Simulation summary

We ran DD-PBE0 on HSE06 geometries on the O_i defect in bixbyite In2O3 (space group Ia-3) (charge -1, spin 1/2, about C1 symmetry, nucleus: In with 6 O at 2.14 to 2.23 Å, 3.64 Å from the atom with the most spin) (remark: this charge is never the stable one) and found that its ¹¹⁵In nuclear quadrupole coupling constant is 149 MHz and its Voronoi atomic spin population ρ is -0.001 electrons.